Computed values

At the r2SCAN+rVV10 level, Al2AsSb (Pmm2) shows a calculated E_gap of 0.9 eV.
According to HSE06, Sc2InAlN4 (Pm) (+0.5% biaxial strain parallel to (010)) has a calculated E_gap of 2.9 eV.